First-principles data

crystal & symmetry & functional & energy of mixing from Al2PAs and Al2PSb in the R3m structure [meV/atom] \\
\hline
monoclinic ordered AlP$_{0.5}$Sb$_{0.25}$As$_{0.25}$ & Pm, no. 6 & PET-MAD-S 1.6 (machine-learned potential) & 14.15 \\